DFT results

PdF2-type MgF2
functional: r2SCAN
bulk modulus B0: 116 GPa
lab value: bulk modulus 123 GPa (PdF2 type)

SrAu2Se2 (I41/amd)
functional: r2SCAN
bulk modulus B0: 36 GPa

LiCaGaN2 (P21/c)
functional: r2SCAN
bulk modulus B0: 115 GPa

triclinic Ta7OsZn8O28 (#1)
functional: r2SCAN
bulk modulus B0: 132 GPa